DFT results

| formula | symmetry | case | theory | remark | result |
|---|---|---|---|---|---|
| MgZnO₂ | Pmc2₁ | Li interstitial defect, ordered alloy | DD-RSH-CAM | - | minimum Li–O interatomic distance in charge state +1 1.93 Å |
| HfZrO4 | P21 | interstitial Li, an ordered alloy | DD-RSH-CAM | this charge state isn't settled | minimum Li–O interatomic distance in charge state -1 1.80 Å |
| tetragonal BaTiO₃ | - | Ba-site Li | hybrid DFT (HSE06) | the perfect host is probably unstable at 0 K | minimum Li–O interatomic distance in charge state +1 1.96 Å; off-center distance of the Li dopant, charge state +1 0.89 Å; minimum Li–O interatomic distance in charge state -1 2.06 Å; off-center distance of the Li dopant, charge state -1 1.15 Å |